First-principles data

| compound | symmetry | system | functional | result |
|---|---|---|---|---|
| Sc4PdZnAl2 | R-3m | neutral Al vacancy, 32-atom cell, from the pure elements | PET-MAD-S 1.6 (machine-learned potential) | defect formation energy 1.6 eV |
| tetragonal TaNbC2 | I41/amd, #141 | - | r2SCAN | density of states within about 0.2 eV of the Fermi level 0.331 states/eV per atom |